First-principles data

Formula & Symmetry & Case & Method & Remark & Result \\
\hline
Y3GeN & Cmcm, orthorhombic & - & DFT (r2SCAN) & - & field gradient Vzz (Ge) 6.57 ×10²¹ V/m²; field gradient's asymmetry (Ge) 0.26; quadrupole coupling size (Ge) 31.1 MHz; highest NQR line (Ge) 5.16 MHz; field gradient Vzz (N) 0.68 ×10²¹ V/m²; field gradient's asymmetry (N) 0.91 \\
Cs2ZnP2Se6 & P-1, triclinic & - & r2SCAN+rVV10 & - & gap slope with pressure -47.7 meV/GPa; calculated gap slope with log volume 0.82 eV; calculated least direct gap slope with log volume 0.95 eV; hydrostatic bulk modulus 17.2 GPa \\
SrMgHgF6 & P-31c & - & DFT (r2SCAN) & - & distance to the next valence band 0.00 eV \\
YTi6Sn4 & R-3m & - & DFT (r2SCAN) & - & field gradient Vzz (Y) -4.07 ×10²¹ V/m²; field gradient's asymmetry (Y) 0.00; field gradient Vzz (Ti) -3.29 ×10²¹ V/m²; field gradient's asymmetry (Ti) 0.06; quadrupole coupling size (Ti) 19.7 MHz; highest NQR line (Ti) 4.21 MHz \\
CrRhPt4 & Fddd, orthorhombic & - & DFT (r2SCAN) & - & net moment 0.00 μB per atom \\
Ti3Bi & Cmcm, orthorhombic & - & DFT (r2SCAN) & - & nearest neighbours (Ti–Ti) 2.71 Å; nearest neighbours (Ti–Bi) 2.89 Å \\
AgBr4Cl & P-1, triclinic & - & r2SCAN+rVV10 shifted to the HSE06 gap & - & refractive index at long wavelengths 2.33; electronic permittivity 5.41; refractive index at 589 nm 2.60; birefringence at long wavelengths 0.843; birefringence at 589 nm 1.173; onset of direct absorption at 1 per μm 2.40 eV \\
MgCu5Zn4 & P4/mmm, tetragonal & - & DFT (r2SCAN) & - & unscreened plasma energy of free electrons 8.85 eV; least unscreened plasma energy over polarisations 8.11 eV; lowest plasmon 13.20 eV; plasmonic quality −ε1/ε2 at 633 nm 6.0; sunlight absorbed by an opaque piece 19 %; daylight through a 10 nm film 51 % \\
Ni8PtP2 & Cm & - & DFT (r2SCAN) & - & plasma frequency 2.62 eV; rms Fermi velocity 1.99 ×10⁵ m/s; resistivity times mean free path 15.3 ×10⁻¹⁶ Ω m²; lowest plasma frequency 2.09 eV; highest plasma frequency 3.36 eV; resistivity times mean free path along best axis 9.65 ×10⁻¹⁶ Ω m² \\
LaMg3Sn2 & C2/m, monoclinic & 119Sn Mössbauer resonance & DFT (r2SCAN) & - & mean isomer shift against CaSnO3 or SnO2 1.96 mm/s \\
Y2Au3Ga2 & C2/m & - & DFT (r2SCAN) & - & absorption of a small sphere in water (400 to 700 nm) 17 μm²/μm³; absorption of a small sphere in water (700 to 1350 nm) 5.0 μm²/μm³ \\
TeSe2O6 & R3, rhombohedral & - & r2SCAN+rVV10 & - & electrons per atom (filled shells, O 2p) 4.7; band centre from the valence band top (filled shells, O 2p) -4.14 eV \\
AgCoS2 & R-3m, rhombohedral & - & r2SCAN shifted to the HSE06 gap & - & refractive index at long wavelengths 3.13; electronic permittivity 9.81; refractive index at 589 nm 3.62; birefringence at long wavelengths 0.037; birefringence at 589 nm 0.023; onset of direct absorption at 1 per μm 2.50 eV \\
Cs2LiCuCl6 & I4/mmm & - & r2SCAN+rVV10 & - & volume 26.1 Å³ per atom \\
C16H18Cl2O2Sn & P-1, triclinic & - & r2SCAN+rVV10 & - & electron density of states mass 3.5 m_e; effective density of conduction states at 300 K 1.6e+20 per cm³; distance to the next conduction band 0.00 eV; hole mass 12 m_e; hole density of states mass 7.0 m_e; effective density of valence states at 300 K 4.6e+20 per cm³ \\
CdAl2I8 & C2/m, monoclinic & - & r2SCAN+rVV10 & - & electron density of states mass 1.4 m_e; effective density of conduction states at 300 K 4.2e+19 per cm³; distance to the next conduction band 0.58 eV; hole mass 2.0 m_e; hole density of states mass 3.6 m_e; effective density of valence states at 300 K 1.7e+20 per cm³ \\
Gd2B5 & P21/c, monoclinic & - & DFT (r2SCAN) & - & colour CIELAB (L*) 72; colour CIELAB (a*) -1; colour CIELAB (b*) 6; colour CIELAB (C*) 6 \\
Tl3Tm3NpS8 & R-3m, rhombohedral & - & hybrid DFT (HSE06) & 4f levels left out & calculated band gap 1.81 eV \\
Ti3Nb2C4 & C2/m & - & DFT (r2SCAN) & - & elastic constant (C46) 3.9 GPa \\
C6H5BKN3 & P-1, triclinic & - & r2SCAN+rVV10 & - & elastic constant (C11) 18.6 GPa; elastic constant (C12) 7.1 GPa; elastic constant (C13) 3.7 GPa; elastic constant (C22) 29.9 GPa; elastic constant (C23) 6.4 GPa; elastic constant (C33) 16.4 GPa \\
TiNbN2 & P4/mmm, tetragonal & - & DFT (r2SCAN) & - & elastic constant (C11) 525 GPa; elastic constant (C12) 267 GPa; elastic constant (C13) 138 GPa; elastic constant (C33) 669 GPa; elastic constant (C44) 131 GPa; elastic constant (C66) 257 GPa \\
Na2ZrSnS4 & P2/m, monoclinic & - & DFT (r2SCAN) & - & calculated band gap 0.00 eV \\
Fr2PuF6 & P-3m1 & - & r2SCAN+U & - & nearest neighbours (Pu–F) 2.16 Å; nearest neighbours (Fr–F) 3.14 Å \\
PuNb2O8 & C2/m, monoclinic & - & r2SCAN shifted to the HSE06 gap & - & refractive index at 589 nm (along b) 2.16; refractive index at 589 nm (at 49° from a) 2.20; refractive index at 589 nm (at 36° from c) 2.39 \\
C7H5FeNO5 & P21/c, monoclinic & - & r2SCAN+rVV10 & - & site moments (Fe) 3.51 μB \\
C6H4N6O8Pb3 & C2/c, monoclinic & - & r2SCAN+rVV10 & - & hole mass (at 5° from a) 3.3 m_e; hole mass (along b) 22 m_e; hole mass (at 5° from the normal to the ab plane) 33 m_e \\
Mg2Co3Sn & P63/mmc, hexagonal & - & DFT (r2SCAN) & - & energy of formation -0.01 eV per atom \\
K2ScU3O11 & C2/c, monoclinic & - & r2SCAN+U & - & electrons per atom (filled shells, K 3p) 6.0; band centre from the valence band top (filled shells, K 3p) -12.78 eV; electrons per atom (filled shells, Sc 3d) 1.1; band centre from the valence band top (filled shells, Sc 3d) -3.98 eV; electrons per atom (filled shells, U 6d) 1.6; band centre from the valence band top (filled shells, U 6d) -4.55 eV \\
Ti2IrPd5 & Pbam & - & DFT (r2SCAN) & - & volume 14.7 Å³ per atom \\
CoPdSb6 & C2/m, monoclinic & - & r2SCAN+rVV10 & - & sizes of spin moments (with spin-orbit coupling, Co) 0.33 μB; net spin moment (with spin-orbit coupling) 0.36 μB per formula unit \\
NpMn2 & Fd-3m, cubic & - & DFT (r2SCAN) & - & shear modulus 41.6 GPa; Young's modulus 103 GPa; Poisson ratio 0.24; density 11.1 g/cm³; hydrostatic bulk modulus 66.8 GPa; universal anisotropy index 0.20 \\
LaIr2In5 & Immm, orthorhombic & - & DFT (r2SCAN) & - & interband ε2 (3 eV) 14; interband ε2 (5 eV) 9.3 \\